Calculated properties

| formula | space group | case | functional | energy of substitution [eV] |
|---|---|---|---|---|
| Zr$_{3}$Ti$_{3}$GaSb$_{2}$ | P$\bar{6}$2m | bismuth-for-antimony substitution (Bi$_\text{Sb}$), site fraction 1/6 | r2SCAN | 1.03 |